DFT results

antiphase boundary on (0 1 1) with displacement vector 1/2[1 0 0] in fluorite NiSi2; DFT (PBEsol) (remark: not checked against measurements); APB formation energy per unit area: 0.947 J/m^2